Computed values

[DFT (PBE)] In2Sc2YN5 in Immm: atomic volume = 12.8 Å³ per atom
[DFT (PBE)] Al2VTaSc2As2 in Pm, at 6 GPa: density of states N(E) averaged over approximately E_F ± 0.2 eV = 0.323 states/eV per atom
[DFT (PBE)] MoWN2 in Pnnm, -1.6% biaxial strain in the (001) plane: computed bandgap = 0.00 eV
[DFT (PBEsol)] Ni2GeSi in Pmc21, -1% uniaxial strain along [010]: density of states N(E) averaged over approximately E_F ± 0.2 eV = 0.265 states/eV per atom, strain energy = 0.473 meV/atom, axial stress under uniaxial loading (tensile positive) = -1.137 GPa
[DFT-LDA] Nb2Hf3C5 in R-3m, +2.4% biaxial strain in the (0001) plane, other dimensions held: density of states N(E) averaged over approximately E_F ± 0.2 eV = 0.264 states/eV per atom, strain energy = 27.57 meV/atom, average in-plane stress (tensile positive) = 15.32 GPa
[DFT (PBE)] Mg2TlGa in F-43m: atomic volume = 23.4 Å³ per atom
[r2SCAN meta-GGA] fluorite ThO2: m_h* (harmonic average over directions) = 1.234 m_0
[PBE0@PBE] beta-GaS in P63/mmc: computed min. direct gap = 3.226 eV; vs experiment: smallest direct gap 2.8 eV (298 K, approximate one-photon absorption edge)
[PW91] ZnMgGe2O6 in R3: m_h* (harmonic average over directions) = 2.261 m_0
[DFT (PBE)] NbTaS5 in I4mm: unit cell dimension a = 6.498 Å, lattice constant c = 11.43 Å, calculated density = 2.988 g/cm3, average nearest-neighbor distance ⟨d_NN⟩ = 2.331 Å
[DFT (PBE)] VTa4CN4 in Cm: density of states N(E) averaged over approximately E_F ± 0.2 eV = 0.403 states/eV per atom
[PET-OMat-S (machine-learned potential)] NaCuH2S2 in Pccm: lowest zone-center optical phonon frequency (negative if imaginary) = -70.49 cm-1